First-principles data

- RbHgInF<sub>6</sub> (P312): HSE06 density 4.712 g/cm^3, ⟨d<sub>NN</sub>⟩ 2.200 Å, lattice constant a 5.974 Å, cell parameter along the c axis 5.871 Å, In-site bond length averaged over the 6 nearest neighbours 2.087 Å
- Ru4CN2O (P2/m): r²SCAN density 9.447 g/cm^3, ⟨d<sub>NN</sub>⟩ 2.099 Å, lattice constant a 4.822 Å, unit-cell parameter b 3.181 Å, cell parameter along the c axis 5.642 Å, lattice angle β of the conventional cell 110.8 °
- Na<sub>2</sub>N<sub>3</sub>Br (P4/mbm): HSE06 density 2.663 g/cm^3, ⟨d<sub>NN</sub>⟩ 2.022 Å, lattice constant a 5.545 Å, cell parameter along the c axis 6.810 Å, Na-site bond length averaged over the 4 nearest neighbours 2.663 Å
- Cd3ZnTe4 (R3m): r²SCAN density 5.649 g/cm^3, ⟨d<sub>NN</sub>⟩ 2.766 Å, lattice constant a 4.553 Å, cell parameter along the c axis 44.86 Å, Te-site bond length averaged over the 4 nearest neighbours 2.795 Å
- Zr<sub>2</sub>InC (R3m): r²SCAN density 6.974 g/cm^3, ⟨d<sub>NN</sub>⟩ 2.520 Å, lattice constant a 3.353 Å, cell parameter along the c axis 22.69 Å, C-site bond length averaged over the 6 nearest neighbours 2.300 Å [experiment: Zr2InC (P63/mmc): density = 7.1 g/cm³]
- ZnWO<sub>4</sub> (I4<sub>1</sub>/a): HSE06 density 7.415 g/cm^3, ⟨d<sub>NN</sub>⟩ 1.827 Å, lattice constant a 4.787 Å, cell parameter along the c axis 12.24 Å, Zn-site bond length averaged over the 8 nearest neighbours 2.371 Å [experiment: ZnWO4 (sanmartinite (wolframite type), P2/c): density = 7.872 g/cm³ (298 K, X-ray density, X-ray diffraction)]
- PbTiSe3 (P4mm): HSE06 density 5.711 g/cm^3, ⟨d<sub>NN</sub>⟩ 2.515 Å, lattice constant a 4.885 Å, cell parameter along the c axis 5.995 Å, d<sub>avg</sub> (Se site to first-shell neighbours) 2.504 Å
- K<sub>5</sub>CuO<sub>2</sub>Te (P4/mmm): r²SCAN density 2.685 g/cm^3, ⟨d<sub>NN</sub>⟩ 2.498 Å, lattice constant a 5.379 Å, cell parameter along the c axis 8.949 Å, K-site bond length averaged over the 2 nearest neighbours 2.701 Å
- YIn<sub>2</sub>BiSeS<sub>3</sub> (Pm): r²SCAN density 5.208 g/cm^3, ⟨d<sub>NN</sub>⟩ 2.809 Å, lattice constant a 7.075 Å, unit-cell parameter b 4.057 Å, cell parameter along the c axis 8.142 Å, lattice angle β of the conventional cell 106.6 °
- Lu<sub>4</sub>TeS<sub>5</sub> (Pm): HSE06 density 6.364 g/cm^3, ⟨d<sub>NN</sub>⟩ 2.655 Å, lattice constant a 6.785 Å, unit-cell parameter b 3.951 Å, cell parameter along the c axis 9.815 Å, lattice angle β of the conventional cell 101.6 °
- MnPd<sub>2</sub>Pb (Fm-3m), -1.2% biaxial strain in the (001) plane: r²SCAN density 11.43 g/cm^3, ⟨d<sub>NN</sub>⟩ 2.820 Å, minimum first-shell coordination distance d<sub>min</sub> of Pd 2.820 Å, longest Pd–neighbour distance in the first coordination sphere 2.820 Å, strain perpendicular to the (001) plane 2.350 %
- CdPbSSe (R3m): r²SCAN density 5.655 g/cm^3, ⟨d<sub>NN</sub>⟩ 2.695 Å, lattice constant a 4.275 Å, cell parameter along the c axis 47.95 Å, Pb-site bond length averaged over the 4 nearest neighbours 2.900 Å